Simulation summary

porous low-k organosilicate glass (SiCOH) with two methyl groups per three Si atoms (simulated as Si27C18O45H54), reaction Si-CH3 + CH3OH → Si-OCH3 + CH4 of one molecule with one Si-CH3 bond, single typical site: bond length 1.83 Å, Si under attack with 3 O and 1 C neighbors, departing C with 3 H and 1 Si neighbors and angles to the bond of 110°, 110° and 112° / r²SCAN+rVV10 (remark: this method missed its lab check on reaction energies; the glass is a bond-switching model) / free energy of reaction (each gas at 1 bar, with the by-product removed to the gas, 25 °C) -1.10 eV / free energy of reaction (each gas at 1 bar, with the by-product removed to the gas, 400 °C) -0.97 eV / free energy of reaction (each gas at 1 bar, with the by-product removed to the gas, 900 °C) -0.78 eV
reaction Rh(CO)* → Rh* + CO* on Si-terminated MnP-type RhSi(011) (axes b < a < c) precovered with 15.2 Si per nm², A = 1.58 nm² / rev-vdW-DF2 (remark: this method puts whole depositions too far uphill; the surface itself rearranges) / reaction energy (each species adsorbed separately) 1.04 eV
AlSc (space group Pm-3m, no. 221), vacancy-assisted Ta migration, Sc sublattice, paired with V_Sc, rich limits at the elemental references or the onset of spontaneous vacancy formation, other compounds not considered / r²SCAN (remark: this method missed its lab check; diffusion in real samples may be far faster) / activation energy of diffusion with equilibrium vacancies (Sc-rich) 2.93 eV / activation energy of diffusion with equilibrium vacancies (Al-rich) 1.94 eV
6-coordinate surface site on α-AlF3(01-12), ligand transfer F* + AlH(CH3)2 → H* + AlF(CH3)2, which hands H to a top Al atom (originally bonded to 6 F), cell area 1.92 nm² / transition-state theory on RPBE//r²SCAN+rVV10 (remark: r2SCAN+rVV10 missed its lab check on barriers; a higher saddle may lie on the way; a lower path may exist) / log10 of the rate constant of crossing the barrier in s⁻¹ (from the start of the path, 150 °C) 1.9 / log10 of the rate constant of crossing the barrier in s⁻¹ (from the start of the path, 250 °C) 4.1 / log10 of the rate constant of crossing the barrier in s⁻¹ (from the start of the path, 350 °C) 5.6
reaction Co(Me-amd)2(g) + 3/2 chd(g) → Co(s) + 13/2 C2H4(g) + 4 HCN(g), Me-amd: N,N'-dimethylacetamidinate, chd: 1,3-cyclohexadiene / ωB97M-V with measured sublimation enthalpies (remark: this method missed its lab check) / reaction enthalpy at 298 K 6.17 eV
amorphous gallium zinc oxide with an atomic Ga:Zn ratio of 2:1, Ga atom (bonded to 5 O at 1.84 to 2.05 Å), sample 5, generated by quenching, no defect introduced / r²SCAN with semicore states (remark: such values missed their lab check; a learned potential made the glass) / quadrupole coupling C_Q of ⁷¹Ga -23.0 MHz
gaseous GaCp3⁺, doublet, rearranged, cation of: tris(cyclopentadienyl)gallium / ωB97X-D3(BJ) / Hirshfeld charge on the Ga atom 0.50 e / Hirshfeld spin population on the Ga atom 0.00
amorphous mixed oxide of indium, gallium and zinc in the atomic proportions 5:1:6, Zn atom (bonded to 5 O; 3.57 Å from the defect) at an O vacancy holding two H (charge 0; as two H on metals; the missing O was bonded to 4 Zn; nearest metals Zn at 1.9 Å, Zn at 1.9 Å, Zn at 1.9 Å, Zn at 2.2 Å and Ga at 3.5 Å) / r²SCAN (remark: such values missed their lab check; a learned potential made the glass) / quadrupole coupling C_Q of ⁶⁷Zn -24.5 MHz / field-gradient asymmetry η 0.89
monoclinic hafnium dioxide, Mg substituting for Hf neighboring an interstitial H atom (Mg(Hf)–H(i)), total spin moment of 1 μB in the -2 charge state and 0 μB in the -3 charge state, with a metastable structure in the -2 charge state / HSE06 + one-dimensional multiphonon theory (remark: one charge is never the lowest (negative U); the pair isn't bound at some charges; one vibration describes it poorly; such values missed their lab check badly, and real capture can be far faster) / direct multiphonon capture cross-section at 300 K (electron capture at charge -2) 4.9e-22 cm² / direct multiphonon capture cross-section at 450 K (electron capture at charge -2) 4.3e-20 cm² / direct multiphonon capture coefficient at 300 K (electron capture at charge -2) 4.6e-15 cm³/s / activation energy of the capture cross-section near 300 K (electron capture at charge -2) 0.32 eV
zinc-blende GaAs (space group F-43m), Si on Ga's site next to a vacancy of Ga, charge -1, spin 1/2, about C1 symmetry, nucleus: Si with 4 As at 2.35 to 2.41 Å, part of the defect, 4.67 Å from the atom with the most spin / HSE / net spin on the atom (in its Voronoi cell) -0.001 electrons / net p spin on the atom (in its PAW sphere) -0.001 electrons
glassy CaMgSi2O6, reaction Mg-O + NH3 → Mg-NH2 + H-O of one molecule with one Mg-O bond, at one 2.1 Å bond picked for a low transition state, with the attacked Mg bonded to 5 O, and the leaving O to 1 Si, 2 Mg and 1 Ca at angles of 94°, 96° and 163° to the bond / transition-state theory on r²SCAN+rVV10 (remark: not checked against measurements; a learned potential made the glass; other bonds change too; may be several orders of magnitude too high; the search is unsure in glasses with a metal; no tunnelling or back reaction) / log10 of the rate constant in s⁻¹ (once the molecule is beside the bond, 25 °C) -7.0 / log10 of the rate per bond in s⁻¹ (in equilibrium with the gas at 1 bar, 25 °C) -9.1
perovskite-type SrZrO3 with 1 Zr atom and 2 O atoms removed from a cell of 8 formula units, stress-free P1 cell, most stable ordering found, pseudocubic frame with a ≤ b ≤ c / r²SCAN+rVV10 (remark: not checked against measurements; the perovskite cell is partly reconstructed) / lattice constant a 4.021 Å / lattice constant b 4.176 Å / lattice constant c 4.233 Å / volume per formula unit 71.05 Å³ / mean bond angle at the anions that join octahedra 153.3 degrees / largest deviation of a cell angle from 90° 0.7 degrees
CaSi2 (calcium disilicide) (space group R-3m, no. 166), reconfigured defect derived from C substituting for Ca / RPBE + defect scattering theory (remark: not checked against measurements; a host atom left its site as it relaxed) / residual resistivity in the dilute limit (averaged over directions) 117 μΩ cm per at.%
Cu (copper) (space group Fm-3m, no. 225), random distribution of Zn on the Cu sublattice, c = 25.0/100 per lattice site / GGA-PBEsol / density of states at the Fermi level 0.30 states/(eV atom)
amorphous indium gallium oxide with an atomic In:Ga ratio of 1:1, Ga atom (bonded to 5 O; to 4 O without the defect; 2.42 Å from the defect) at interstitial H (charge -1; as a hydroxyl; nearest metals Ga at 2.4 Å, In at 2.5 Å, In at 2.6 Å, Ga at 3.1 Å and In at 3.2 Å) / r²SCAN (remark: such values missed their lab check; a learned potential made the glass; metals trap two of the electrons, and in HSE06 such forms are almost never as stable as charge +1; includes a lasting rearrangement of the glass) / quadrupole coupling C_Q of ⁷¹Ga -13.8 MHz / field-gradient asymmetry η 0.32
N2 on bare tetragonal rutile TiO2(110), adsorbed without dissociation, 0.87/nm² / r²SCAN+rVV10 / deformation energy of the surface 0.03 eV / deformation energy of the adsorbate 0.00 eV / interaction energy of the deformed adsorbate and surface -0.41 eV / nonlocal dispersion term of the adsorption energy -0.13 eV / zero-point energy change on adsorption 0.04 eV / highest harmonic wavenumber of the adsorbate 2439 cm-1
fluorinated bixbyite Y2O3(111), with 3.1 F per nm², reaction YI* + 2 F* → Y vacancy + YF2I(g) at a top Y atom (originally bonded to 3 O and 3 F), 1.94 nm² cell / ωB97M-V//r²SCAN+rVV10 (remark: not checked against measurements; a state may be metastable) / desorption energy of the etch product 8.98 eV
Si(100)-(2×1) surface with every surface dimer terminated by one Cl per atom, etch step F(g) → F (on its neighbour Si), with the surface's Si-Si (the named bond) parted (the first reaction of F• near the Si-Si dimer bond of (*Si)2(*SiCl)SiCl), cell area 1.18 nm² / RPBE//r²SCAN+rVV10 (remark: r2SCAN+rVV10 missed its lab check on barriers; a barrierless path may exist; a lower path may exist; another bond may react more easily; its electronic state is in doubt; semilocal DFT tends to lower or remove radicals' barriers; the etchant has already bound at the start; the saddle may be that of another motion) / activation barrier (from the start of the path) 0.19 eV / transition-state energy (relative to the separated reactants) -2.20 eV / overall barrier (largest rise from any state to a later one) 0.19 eV
hydroxylated α-Al2O3(0001), with 5.1 terminal OH and 5.1 bridging OH per nm², reaction O-H* + Si2Cl6 → O-Si(SiCl3)Cl2* + HCl (first ligand exchange; SiCl3 = trichlorosilyl), 1.37 nm² cell / transition-state theory on r²SCAN+rVV10 (remark: this method missed its lab check on barriers; a higher saddle may lie on the way) / log10 of the rate constant of crossing the barrier in s⁻¹ (from the adsorbed state, 300 °C) 10.3 / log10 of the rate constant of crossing the barrier in s⁻¹ (from the adsorbed state, 400 °C) 10.5
ionizing collision of an electron with a free WCl4(NH2) molecule producing WCl3(NH2) + Cl⁺ + 2e / CCSD(T)//ωB97X-D3(BJ) (remark: not checked against measurements) / thermochemical threshold energy at 0 K 16.24 eV
monoclinic ZrO2 (space group P21/c), Ta on Zr's site next to a vacancy of O, in its lowest form at each charge / DD-r²SCAN (remark: not checked against measurements) / lowest principal value of the elastic dipole (positive if it expands the crystal) (charge +1, Fermi level at the valence band top) -8.9 eV / middle principal value of the elastic dipole (positive if it expands the crystal) (charge +1, Fermi level at the valence band top) -7.0 eV / highest principal value of the elastic dipole (positive if it expands the crystal) (charge +1, Fermi level at the valence band top) -4.7 eV
clean GaSb(110), etch step *GaBr + HBr(g) → *GaBr-Br + H (on 1 Sb), where Br is shared with Ga (HBr splitting its H-Br bond; once the site has reacted with 1 HBr), in-plane cell area of 1.58 nm² / HSE06-D3(BJ)//r²SCAN+rVV10 (remark: not checked against measurements; a barrierless path may exist; a higher saddle may lie on the way; the molecule first splits at other atoms; the saddle covers only a later part of the step; the saddle covers only part of the step) / reverse barrier 0.07 eV
amorphous SiO2 surface bearing 1.4 free OH groups per square nanometer, etch step (*O)2SiF2 + Cl2(g) → (*O)SiClF2 + *OCl (Cl2 breaking the Si-O back bond; once the site has reacted with 1 HF), fourfold-coordinated Si, initially 1.58/1.58 Å from its F neighbors and 1.59/1.61 Å from its O neighbors, 1.61 Å bond dissociates, 1.45 nm² simulation cell / rev-vdW-DF2//r²SCAN+rVV10 (remark: not checked against measurements; one patch of a glass that a learned potential made; one site of one small amorphous model; the surface is metastable, as it has a lower form) / adsorption energy before reaction (negative if bound) -0.35 eV
chlorine-on-oxygen substitutional defect in amorphous indium-gallium-zinc oxide (In:Ga:Zn molar ratio of 1:1:2), O site, d(O–Zn) = 1.93, 2.01, 2.11 Å and d(O–In) = 2.08 Å in the defect-free cell / r²SCAN (remark: a learned potential made the glass; not checked against measurements; one site in one model; includes a lasting rearrangement of the glass) / Fermi level, counted upwards from the conduction band minimum, at which the ion takes two electrons and parts into a neutral O vacancy and a distant ion (charge +1) 0.59 eV